At the GGA-PBEsol level, tetragonal TaRuNiAl (P4mm) shows a product of resistivity and electron mean free path, averaged over directions of 8.907 10⁻¹⁶ Ω m², a (ρλ)_ab of 8.301 10⁻¹⁶ Ω m², a product of resistivity and electron mean free path along the c direction of 10.43 10⁻¹⁶ Ω m², a ν (Hill average) of 0.364, a longitudinal wave velocity of the polycrystalline aggregate of 5.151 km s⁻¹ and an aggregate shear-wave velocity V<sub>S</sub> of 2.384 km s⁻¹.
At the GGA-PBEsol level, trigonal MoVC (P3m1) shows a product of resistivity and electron mean free path, averaged over directions of 9.546 10⁻¹⁶ Ω m², a (ρλ)_ab of 10.51 10⁻¹⁶ Ω m², a product of resistivity and electron mean free path along the c direction of 8.071 10⁻¹⁶ Ω m², a ν (Hill average) of 0.251, a longitudinal wave velocity of the polycrystalline aggregate of 7.808 km s⁻¹ and an aggregate shear-wave velocity V<sub>S</sub> of 4.502 km s⁻¹.
According to GGA-PBEsol, L10 TiGa has a product of resistivity and electron mean free path, averaged over directions of 9.405 10⁻¹⁶ Ω m², a (ρλ)_ab of 8.425 10⁻¹⁶ Ω m², a product of resistivity and electron mean free path along the c direction of 12.25 10⁻¹⁶ Ω m², a ν (Hill average) of 0.254, a longitudinal wave velocity of the polycrystalline aggregate of 5.976 km s⁻¹ and an aggregate shear-wave velocity V<sub>S</sub> of 3.432 km s⁻¹.
According to GGA-PBEsol, TiTaAl2 (P4/mmm) has a product of resistivity and electron mean free path, averaged over directions of 9.825 10⁻¹⁶ Ω m², a (ρλ)_ab of 9.687 10⁻¹⁶ Ω m², a product of resistivity and electron mean free path along the c direction of 10.12 10⁻¹⁶ Ω m², a ν (Hill average) of 0.280, a longitudinal wave velocity of the polycrystalline aggregate of 5.732 km s⁻¹ and an aggregate shear-wave velocity V<sub>S</sub> of 3.170 km s⁻¹.
According to r²SCAN, cubic Li<sub>3</sub>Au (Fm-3m) (-3% [001] uniaxial strain) (remark: doubtful: the differences between the cells may be largely numerical noise or rounding) has a product of resistivity and electron mean free path, averaged over directions of 12.26 10⁻¹⁶ Ω m², a (ρλ)_ab of 12.19 10⁻¹⁶ Ω m² and a product of resistivity and electron mean free path along the c direction of 12.39 10⁻¹⁶ Ω m².
At the r²SCAN level, tetragonal WCo<sub>2</sub>Al (P4/mmm) shows a product of resistivity and electron mean free path, averaged over directions of 13.28 10⁻¹⁶ Ω m², a (ρλ)_ab of 12.66 10⁻¹⁶ Ω m², a product of resistivity and electron mean free path along the c direction of 14.73 10⁻¹⁶ Ω m², a ν (Hill average) of 0.244, a longitudinal wave velocity of the polycrystalline aggregate of 6.331 km s⁻¹ and an aggregate shear-wave velocity V<sub>S</sub> of 3.683 km s⁻¹.
According to GGA-PBEsol, trigonal TiNb<sub>2</sub> (P-3m1) has a product of resistivity and electron mean free path, averaged over directions of 7.121 10⁻¹⁶ Ω m², a (ρλ)_ab of 7.896 10⁻¹⁶ Ω m², a product of resistivity and electron mean free path along the c direction of 5.953 10⁻¹⁶ Ω m², a ν (Hill average) of 0.386, a longitudinal wave velocity of the polycrystalline aggregate of 5.296 km s⁻¹ and an aggregate shear-wave velocity V<sub>S</sub> of 2.286 km s⁻¹.
At the GGA-PBEsol level, trigonal Ru<sub>2</sub>IrNi (P3m1) shows a product of resistivity and electron mean free path, averaged over directions of 5.971 10⁻¹⁶ Ω m², a (ρλ)_ab of 5.696 10⁻¹⁶ Ω m², a product of resistivity and electron mean free path along the c direction of 6.611 10⁻¹⁶ Ω m², a ν (Hill average) of 0.294, a longitudinal wave velocity of the polycrystalline aggregate of 6.006 km s⁻¹ and an aggregate shear-wave velocity V<sub>S</sub> of 3.245 km s⁻¹.
At the GGA-PBEsol level, trigonal HfNbCN (P3m1) shows a product of resistivity and electron mean free path, averaged over directions of 24.96 10⁻¹⁶ Ω m², a (ρλ)_ab of 36.97 10⁻¹⁶ Ω m², a product of resistivity and electron mean free path along the c direction of 15.13 10⁻¹⁶ Ω m², a ν (Hill average) of 0.261, a longitudinal wave velocity of the polycrystalline aggregate of 6.819 km s⁻¹ and an aggregate shear-wave velocity V<sub>S</sub> of 3.879 km s⁻¹.
At the r²SCAN level, trigonal PdCuSn<sub>2</sub> (P-3m1) shows a product of resistivity and electron mean free path, averaged over directions of 10.42 10⁻¹⁶ Ω m², a (ρλ)_ab of 9.502 10⁻¹⁶ Ω m², a product of resistivity and electron mean free path along the c direction of 12.92 10⁻¹⁶ Ω m², a ν (Hill average) of 0.347, a longitudinal wave velocity of the polycrystalline aggregate of 4.128 km s⁻¹ and an aggregate shear-wave velocity V<sub>S</sub> of 2.000 km s⁻¹.
At the GGA-PBEsol level, ZrTaN2 (P-6m2) shows a product of resistivity and electron mean free path, averaged over directions of 12.50 10⁻¹⁶ Ω m², a (ρλ)_ab of 18.65 10⁻¹⁶ Ω m², a product of resistivity and electron mean free path along the c direction of 7.534 10⁻¹⁶ Ω m², a ν (Hill average) of 0.263, a longitudinal wave velocity of the polycrystalline aggregate of 6.923 km s⁻¹ and an aggregate shear-wave velocity V<sub>S</sub> of 3.927 km s⁻¹.
According to GGA-PBEsol, trigonal TiWC (P3m1) has a product of resistivity and electron mean free path, averaged over directions of 43.78 10⁻¹⁶ Ω m², a (ρλ)_ab of 49.34 10⁻¹⁶ Ω m², a product of resistivity and electron mean free path along the c direction of 35.73 10⁻¹⁶ Ω m², a ν (Hill average) of 0.291, a longitudinal wave velocity of the polycrystalline aggregate of 6.214 km s⁻¹ and an aggregate shear-wave velocity V<sub>S</sub> of 3.375 km s⁻¹.
At the r²SCAN level, RuCuNb2 (P4/mmm) shows a product of resistivity and electron mean free path, averaged over directions of 11.10 10⁻¹⁶ Ω m², a (ρλ)_ab of 8.680 10⁻¹⁶ Ω m², a product of resistivity and electron mean free path along the c direction of 25.04 10⁻¹⁶ Ω m², a ν (Hill average) of 0.391, a longitudinal wave velocity of the polycrystalline aggregate of 5.351 km s⁻¹ and an aggregate shear-wave velocity V<sub>S</sub> of 2.264 km s⁻¹.
At the GGA-PBEsol level, TaHfC2 (P-3m1) shows a product of resistivity and electron mean free path, averaged over directions of 12.65 10⁻¹⁶ Ω m², a (ρλ)_ab of 12.30 10⁻¹⁶ Ω m², a product of resistivity and electron mean free path along the c direction of 13.41 10⁻¹⁶ Ω m², a ν (Hill average) of 0.237, a longitudinal wave velocity of the polycrystalline aggregate of 6.144 km s⁻¹ and an aggregate shear-wave velocity V<sub>S</sub> of 3.608 km s⁻¹.
According to GGA-PBEsol, tetragonal Ir<sub>2</sub>RhPt (I4/mmm) has a product of resistivity and electron mean free path, averaged over directions of 4.018 10⁻¹⁶ Ω m², a (ρλ)_ab of 3.952 10⁻¹⁶ Ω m², a product of resistivity and electron mean free path along the c direction of 4.155 10⁻¹⁶ Ω m², a ν (Hill average) of 0.275, a longitudinal wave velocity of the polycrystalline aggregate of 5.377 km s⁻¹ and an aggregate shear-wave velocity V<sub>S</sub> of 2.996 km s⁻¹.
At the r²SCAN level, tetragonal WMo<sub>2</sub>Pt (P4/mmm) shows a product of resistivity and electron mean free path, averaged over directions of 6.032 10⁻¹⁶ Ω m², a (ρλ)_ab of 6.363 10⁻¹⁶ Ω m², a product of resistivity and electron mean free path along the c direction of 5.463 10⁻¹⁶ Ω m², a ν (Hill average) of 0.316, a longitudinal wave velocity of the polycrystalline aggregate of 5.449 km s⁻¹ and an aggregate shear-wave velocity V<sub>S</sub> of 2.829 km s⁻¹.
According to GGA-PBEsol, TiNb3 (P4/mmm) has a product of resistivity and electron mean free path, averaged over directions of 4.589 10⁻¹⁶ Ω m², a (ρλ)_ab of 4.292 10⁻¹⁶ Ω m², a product of resistivity and electron mean free path along the c direction of 5.328 10⁻¹⁶ Ω m² and a ν (Hill average) of 0.453.
At the GGA-PBEsol level, ZrNbN (P3m1) shows a product of resistivity and electron mean free path, averaged over directions of 27.42 10⁻¹⁶ Ω m², a (ρλ)_ab of 30.23 10⁻¹⁶ Ω m², a product of resistivity and electron mean free path along the c direction of 23.12 10⁻¹⁶ Ω m², a ν (Hill average) of 0.300, a longitudinal wave velocity of the polycrystalline aggregate of 6.750 km s⁻¹ and an aggregate shear-wave velocity V<sub>S</sub> of 3.608 km s⁻¹.
According to GGA-PBEsol, ZrNbSi (P3m1) has a product of resistivity and electron mean free path, averaged over directions of 12.44 10⁻¹⁶ Ω m², a (ρλ)_ab of 10.56 10⁻¹⁶ Ω m², a product of resistivity and electron mean free path along the c direction of 19.33 10⁻¹⁶ Ω m², a ν (Hill average) of 0.377, a longitudinal wave velocity of the polycrystalline aggregate of 5.284 km s⁻¹ and an aggregate shear-wave velocity V<sub>S</sub> of 2.345 km s⁻¹.
At the r²SCAN level, hexagonal W<sub>2</sub>BSi (P-6m2) shows a product of resistivity and electron mean free path, averaged over directions of 10.91 10⁻¹⁶ Ω m², a (ρλ)_ab of 12.86 10⁻¹⁶ Ω m², a product of resistivity and electron mean free path along the c direction of 8.377 10⁻¹⁶ Ω m² and a ν (Hill average) of 0.359.
At the r²SCAN level, hexagonal LiAuGe (P6<sub>3</sub>/mmc) shows a product of resistivity and electron mean free path, averaged over directions of 11.77 10⁻¹⁶ Ω m², a (ρλ)_ab of 13.32 10⁻¹⁶ Ω m², a product of resistivity and electron mean free path along the c direction of 9.543 10⁻¹⁶ Ω m², a ν (Hill average) of 0.372, a longitudinal wave velocity of the polycrystalline aggregate of 3.320 km s⁻¹ and an aggregate shear-wave velocity V<sub>S</sub> of 1.500 km s⁻¹.
At the GGA-PBEsol level, hexagonal NbB<sub>2</sub> shows a product of resistivity and electron mean free path, averaged over directions of 6.045 10⁻¹⁶ Ω m², a (ρλ)_ab of 6.160 10⁻¹⁶ Ω m², a product of resistivity and electron mean free path along the c direction of 5.827 10⁻¹⁶ Ω m², a ν (Hill average) of 0.208, a longitudinal wave velocity of the polycrystalline aggregate of 9.236 km s⁻¹ and an aggregate shear-wave velocity V<sub>S</sub> of 5.607 km s⁻¹.
At the r²SCAN level, LiCu2 (P6/mmm) shows a product of resistivity and electron mean free path, averaged over directions of 8.327 10⁻¹⁶ Ω m², a (ρλ)_ab of 9.206 10⁻¹⁶ Ω m², a product of resistivity and electron mean free path along the c direction of 6.992 10⁻¹⁶ Ω m² and a ν (Hill average) of 0.377.
According to GGA-PBEsol, rhombohedral Sb (biaxial ε<sub>∥</sub> = +1%, (10-10) plane) has a product of resistivity and electron mean free path, averaged over directions of 67.93 10⁻¹⁶ Ω m², a ΔE vs. the undeformed cell of 1.260 meV/atom and a mean in-plane stress σ<sub>∥</sub> (positive = tensile) of 0.687 GPa.
At the GGA-PBEsol level, trigonal AuCuGe<sub>2</sub> (P-3m1) shows a product of resistivity and electron mean free path, averaged over directions of 8.992 10⁻¹⁶ Ω m², a (ρλ)_ab of 8.008 10⁻¹⁶ Ω m², a product of resistivity and electron mean free path along the c direction of 11.92 10⁻¹⁶ Ω m², a ν (Hill average) of 0.374, a longitudinal wave velocity of the polycrystalline aggregate of 3.858 km s⁻¹ and an aggregate shear-wave velocity V<sub>S</sub> of 1.729 km s⁻¹.
At the GGA-PBEsol level, tetragonal RhCuAl<sub>2</sub> (P4/mmm) shows a product of resistivity and electron mean free path, averaged over directions of 11.51 10⁻¹⁶ Ω m², a (ρλ)_ab of 15.37 10⁻¹⁶ Ω m², a product of resistivity and electron mean free path along the c direction of 7.655 10⁻¹⁶ Ω m², a ν (Hill average) of 0.309, a longitudinal wave velocity of the polycrystalline aggregate of 6.132 km s⁻¹ and an aggregate shear-wave velocity V<sub>S</sub> of 3.220 km s⁻¹.
At the RPBE level, bct Sn (I4/mmm) shows a product of resistivity and electron mean free path, averaged over directions of 6.811 10⁻¹⁶ Ω m², a (ρλ)_ab of 6.635 10⁻¹⁶ Ω m², a product of resistivity and electron mean free path along the c direction of 7.194 10⁻¹⁶ Ω m², a ν (Hill average) of 0.437, a longitudinal wave velocity of the polycrystalline aggregate of 2.481 km s⁻¹ and an aggregate shear-wave velocity V<sub>S</sub> of 0.830 km s⁻¹. In experiments on Sn (I41/amd), the longitudinal speed of sound is 3.32 km/s (293 K, isotropic solid) and the transverse speed of sound is 1.67 km/s (298 K). In experiments on Sn (beta (white tin), I41/amd), the Poisson's ratio is 0.33.
At the r²SCAN level, tetragonal ZrVC<sub>2</sub> (P4/mmm) shows a product of resistivity and electron mean free path, averaged over directions of 10.32 10⁻¹⁶ Ω m², a (ρλ)_ab of 12.98 10⁻¹⁶ Ω m², a product of resistivity and electron mean free path along the c direction of 7.325 10⁻¹⁶ Ω m², a ν (Hill average) of 0.209, a longitudinal wave velocity of the polycrystalline aggregate of 8.906 km s⁻¹ and an aggregate shear-wave velocity V<sub>S</sub> of 5.403 km s⁻¹.
At the r²SCAN level, trigonal Zr<sub>2</sub>CP (P-3m1) shows a product of resistivity and electron mean free path, averaged over directions of 14.40 10⁻¹⁶ Ω m², a (ρλ)_ab of 13.13 10⁻¹⁶ Ω m², a product of resistivity and electron mean free path along the c direction of 17.83 10⁻¹⁶ Ω m², a ν (Hill average) of 0.310, a longitudinal wave velocity of the polycrystalline aggregate of 6.739 km s⁻¹ and an aggregate shear-wave velocity V<sub>S</sub> of 3.533 km s⁻¹.
According to r²SCAN, hcp Na has a product of resistivity and electron mean free path, averaged over directions of 14.31 10⁻¹⁶ Ω m², a (ρλ)_ab of 14.27 10⁻¹⁶ Ω m², a product of resistivity and electron mean free path along the c direction of 14.39 10⁻¹⁶ Ω m², a ν (Hill average) of 0.330, a longitudinal wave velocity of the polycrystalline aggregate of 3.377 km s⁻¹ and an aggregate shear-wave velocity V<sub>S</sub> of 1.701 km s⁻¹. In the lab, Na (Im-3m) shows a transverse speed of sound of 1620 m/s (at 12 MHz). In the lab, Na (bcc, Im-3m) shows a Poisson's ratio of 0.34 (298 K) and a longitudinal speed of sound of 3310 m/s.
According to r²SCAN, trigonal AlIrAgCu (P3m1) has a product of resistivity and electron mean free path, averaged over directions of 9.575 10⁻¹⁶ Ω m², a (ρλ)_ab of 8.694 10⁻¹⁶ Ω m², a product of resistivity and electron mean free path along the c direction of 12.01 10⁻¹⁶ Ω m², a ν (Hill average) of 0.319, a longitudinal wave velocity of the polycrystalline aggregate of 4.721 km s⁻¹ and an aggregate shear-wave velocity V<sub>S</sub> of 2.434 km s⁻¹.
At the GGA-PBEsol level, tetragonal TaRhAl<sub>2</sub> (P4/mmm) shows a product of resistivity and electron mean free path, averaged over directions of 11.01 10⁻¹⁶ Ω m², a (ρλ)_ab of 9.734 10⁻¹⁶ Ω m², a product of resistivity and electron mean free path along the c direction of 14.92 10⁻¹⁶ Ω m², a ν (Hill average) of 0.316, a longitudinal wave velocity of the polycrystalline aggregate of 5.509 km s⁻¹ and an aggregate shear-wave velocity V<sub>S</sub> of 2.855 km s⁻¹.